First-principles data

According to r²SCAN, MnMo$_3$ (space group Fm$\bar{3}$m) has a K$_0$ of 209 GPa.
At the r²SCAN level, Zn$_3$Pd$_4$Co (space group I4/mmm) shows a K$_0$ of 165 GPa.